barium lithium copper arsenide (Ba₂LiCuAs₂) (space group #12), m/n superlattice, m = 1, n = 1 by r²SCAN => density 4.504 g/cm³, mean distance to the nearest neighbour 2.641 Å, lattice constant a 15.17 Å, lattice constant b 4.906 Å, lattice constant c 4.906 Å, β of the conventional cell 91.39 °
Cd₂BeSSe₂ (space group #44) by HSE => density 5.018 g/cm³, mean distance to the nearest neighbour 2.422 Å, lattice constant a 3.938 Å, lattice constant b 3.998 Å, lattice constant c 17.82 Å, mean distance from Cd to its 4 nearest neighbours 2.601 Å
intermetallic Zn₃Ir₃Co₂ (space group #47), m/n superlattice, m = 1, n = 1 by GGA-PBEsol => density 14.39 g/cm³, mean distance to the nearest neighbour 2.598 Å, lattice constant a 3.581 Å, lattice constant b 3.778 Å, lattice constant c 7.595 Å, mean distance from Ir to its 12 nearest neighbours 2.633 Å
GaAlS₂Te (space group #25), m/n superlattice, m = 2, n = 2 by HSE => density 3.692 g/cm³, mean distance to the nearest neighbour 2.343 Å, lattice constant a 7.124 Å, lattice constant b 7.126 Å, lattice constant c 10.22 Å, mean distance from Ga to its 4 nearest neighbours 2.388 Å
Hf2ZrGeN4O2 (space group P4mm), 2 + 2 superlattice by HSE => density 6.240 g/cm³, mean distance to the nearest neighbour 1.955 Å, lattice constant a 3.892 Å, lattice constant c 21.39 Å, mean distance from Zr to its 5 nearest neighbours 2.094 Å, mean distance from Ge to its 5 nearest neighbours 1.983 Å
intermetallic Nb₂NiPt (space group #10), m/n superlattice, m = 2, n = 2 by r²SCAN => density 11.99 g/cm³, mean distance to the nearest neighbour 2.666 Å, lattice constant a 4.926 Å, lattice constant b 2.760 Å, lattice constant c 8.960 Å, β of the conventional cell 90.41 °
SnTi₆GeN₂ (space group #38), m/n superlattice, m = 1, n = 1 by r²SCAN => density 5.949 g/cm³, mean distance to the nearest neighbour 2.218 Å, lattice constant a 8.242 Å, lattice constant b 3.160 Å, lattice constant c 10.86 Å, mean distance from Ge to its 8 nearest neighbours 2.677 Å
intermetallic IrSnPb (space group #129), m/n superlattice, m = 1, n = 1 by r²SCAN => density 12.43 g/cm³, mean distance to the nearest neighbour 2.792 Å, lattice constant a 4.598 Å, lattice constant c 6.549 Å, mean distance from Sn to its 4 nearest neighbours 2.722 Å, mean distance from Pb to its 4 nearest neighbours 2.930 Å